Q: What does r2SCAN meta-GGA give for Ti2ZnSi (space group P4/mmm)?
A: The volume is 14.7 Å³/atom.

Q: What does r2SCAN meta-GGA give for MgLu3O (space group Pm-3m) ((111) plane strained biaxially by +2%)?
A: The softest optical mode frequency at q = 0 (negative if unstable) is 98.05 cm⁻¹.

Q: What does TASK give for Si7C (space group I-42m)?
A: The theoretical electronic band gap is 0.80 eV.

Q: What does HSE06 hybrid DFT give for Cd4STe3 (space group Pmn21)?
A: The frequency of the highest optical mode at Γ in the computed cell is 255.6 cm⁻¹.

Q: What does GGA-PBEsol give for Cu2ZnZrSe4 (space group I-4)?
A: The C13 is 63.22 GPa, the C33 is 87.38 GPa, the C44 is 14.54 GPa, the Poisson's ratio (Voigt–Reuss–Hill average) is 0.411, the polycrystalline longitudinal sound velocity is 3.974 km/s and the v_t (polycrystal) is 1.542 km/s.

Task: estimate the HSEsol result for Co2FeSi (space group Fm-3m) (-3.6% [001] uniaxial strain, lateral dimensions fixed).
Answer: softest optical mode frequency at q = 0 (negative if unstable) 281.6 cm⁻¹

Task: estimate the r2SCAN+D3(BJ) result for BaMgAgGe2 (space group I-4m2).
Answer: formation energy -0.49 eV atom⁻¹

Task: estimate the rVV10 result for TiSTe (space group P-3m1).
Answer: theoretical electronic band gap 0.00 eV

Task: estimate the DFT-LDA result for V3Cu (space group Pm-3n) (remark: doubtful).
Answer: Voigt–Reuss–Hill shear modulus 86.25 GPa, isotropic Young's modulus in the Voigt–Reuss–Hill (VRH) scheme 227.7 GPa, C11 370.9 GPa, C12 131.2 GPa, C44 69.03 GPa and Poisson's ratio (Voigt–Reuss–Hill average) 0.320

Task: estimate the GGA-PBEsol result for Ba2Al3Ge (space group P-6m2).
Answer: density of electronic states g(E) within roughly 0.2 eV on either side of the Fermi level 0.752 states/eV per atom, Voigt–Reuss–Hill shear modulus 27.35 GPa, isotropic Young's modulus in the Voigt–Reuss–Hill (VRH) scheme 67.47 GPa, C11 85.16 GPa, C12 35.49 GPa and C13 20.35 GPa

Q: What does sX-LDA give for wurtzite aluminium arsenide (space group P63mc)?
A: The theoretical electronic band gap is 2.07 eV.
Experimentally, AlAs (zinc blende, F-43m) has a band gap of 2.2 eV (300 K).

Task: estimate the r2SCAN meta-GGA result for B3 magnesium telluride ([001] axis strained uniaxially by -1%).
Answer: density 3.741 g/cm3, ⟨d_NN⟩ 2.798 angstrom, shortest Mg nearest-neighbour distance 2.798 angstrom, longest Mg–neighbour distance in the first coordination sphere 2.798 angstrom and average transverse strain 0.401 %
Experimentally, unstrained MgTe (wurtzite, P63mc) has a density of 3.85 g/cm³.